Formula & Symmetry & Theory & Formation energy [eV per atom] \\
\hline
Sc2ZnGa8 & P4/mmm & DFT-r2SCAN & -0.31 \\